formula  case  method  remark  free energy of adsorption with harmonic vibrational contributions at 200 °C and 10 Pa [eV]  free energy of adsorption with harmonic vibrational contributions at 300 °C and 10 Pa [eV]  free energy of adsorption with harmonic vibrational contributions at 400 °C and 10 Pa [eV]
Al(hfac)Cl2 adsorbed on Al/Cu-terminated η2-CuAl(001) (axes b < c < a)  hfac: hexafluoroacetylacetonate  optB88-vdW//rev-vdW-DF2  the same calculation in rev-vdW-DF2 missed its lab check on binding energies  -1.94  -1.63  -1.33